(110)-oriented silicon with hydrogen surface termination outside the reaction site, band of the rock of SiH3 bonded to Si (2 modes per cell) at the reacting site before the step SiH3* → SiH* + H2(g) (at two bonded surface atoms (Si-SiH3 and Si-H)), simulation cell of 1.3 nm²; rev-vdW-DF2; intensity-weighted mean harmonic frequency 506 cm^-1
α-cristobalite SiO2(101) with 4.9 single silanols per nm², band of the antisymmetric In-C stretch of CH3 bonded to In (one mode per cell) at the reacting site after the step O-H* + InMe3 → O-InMe2* + CH4, 1.6 nm² cell; DFT (PBEsol) (remark: such values missed their lab check in r2SCAN+rVV10; the product may have lower forms); band position (harmonic approximation) 535 cm^-1